formula; symmetry; functional; magnetization M [μB per atom]
tetragonal silicon(IV) sulfide; I-42d; r2SCAN+rVV10; 0.00